First-principles data

* bare Mo(110) versus amorphous SiO2 with 4.1 OH per nm², initial uptake of Mo(C6H6)2 after the inhibitor bis(dimethylamino)dimethylsilane (100 Pa; a full layer wherever it stays), precursor at 10 Pa: transition-state theory on optB88-vdW//r²SCAN+rVV10 (no better than guessing on published processes) (remark: r2SCAN+rVV10 missed its lab check on sticking probabilities; first steps on ideal surfaces, not a film's selectivity; one patch of a glass that a learned potential made; the limits are for a further step that takes 1 s or no time; the slab has a lower form; this approach missed its lab check on selectivity; uptake on Mo(110) may be too high; uptake on SiO2 is rough) lower limit of log10 of the uptake-rate ratio Mo(110)/SiO$_2$ at 150 °C 3.8, upper limit of log10 of the uptake rate on Mo(110) over that on SiO$_2$ at 150 °C 5.5